Calculated properties

Formula  Symmetry  Case  Functional  γ_surf [J m-2]
LaSb3SnY3  #221  (100) surface plane  r2SCAN  0.60
ordered Ta0.5Nb0.5As  #44  (013) surface plane  r2SCAN+rVV10  2.28